formula & space group & case & functional & electron work function [eV] \\
\hline
HfV2N3 & Immm & (001) surface & DFT-r2SCAN & 2.91 \\
trigonal Pt$_3$IrSb$_4$ & P$\bar{3}$m1 & (10$\bar{1}$1) facet & DFT-r2SCAN & 4.65 \\
monoclinic RuRh$_2$S$_4$ & C2/m & (13$\bar{1}$) facet & r2SCAN+rVV10 & 5.18 \\
cubic BePt$_6$Fe$_2$ & Fm$\bar{3}$m & (311) facet & DFT-r2SCAN & 5.02 \\
orthorhombic trinickel boride (Ni$_3$B) & Pnma & (021) facet, non-spin-polarized & r2SCAN+rVV10 & 5.05 \\
LuTe3 & P21/c & (001) surface & r2SCAN+rVV10 & 6.13 \\
trigonal Hf$_2$Mg$_2$C & P$\bar{3}$m1 & (0001) facet & DFT-r2SCAN & 4.07 \\
orthorhombic ReTiN$_3$ & Cmcm & (041) facet & DFT-r2SCAN & 4.04 \\